CsRbCaCl4(100) [I4mm, No. 107], d_slab = 13.3 Å by r2SCAN → E_vac − E_VBM 6.37 eV
MnGe4Se5(100) [I4, No. 79], d_slab = 8.7 Å by HSE06 → E_vac − E_VBM 4.49 eV
PbSn2Te3(010) [Immm, No. 71], d_slab = 15.9 Å by SCAN → E_vac − E_VBM 4.29 eV
gallium orthoniobate(010) [Pnc2, No. 30], d_slab = 9.3 Å by HSE06 → E_vac − E_VBM 9.89 eV
lithium zinc orthogermanate(110) [Pmn2_1, No. 31], d_slab = 8.2 Å by r2SCAN+rVV10 → E_vac − E_VBM 6.30 eV
wurtzite-derived beryllium silicon nitride(100), d_slab = 7.5 Å by HSE06 → E_vac − E_VBM 6.48 eV
Sc3InN4(100) [I4/mmm, No. 139], d_slab = 4.5 Å by PBEsol → E_vac − E_VBM 3.98 eV
Ca4PbTe5(001) [I4/mmm, No. 139], d_slab = 15.8 Å by PBEsol → E_vac − E_VBM 4.31 eV
YWN3(001) [Cmcm, No. 63], d_slab = 6.0 Å by r2SCAN+rVV10+SOC → E_vac − E_VBM 6.49 eV
Pb2SSe(110) [I4_1/amd, No. 141], d_slab = 10.6 Å by LAK → E_vac − E_VBM 4.54 eV
ThNiPb [F-43m], (110) surface, 13.9 Å film by LDA → E_vac − E_VBM 3.75 eV
CaMgF4(110) [C2/c, No. 15], d_slab = 9.6 Å by PBEsol → E_vac − E_VBM 7.31 eV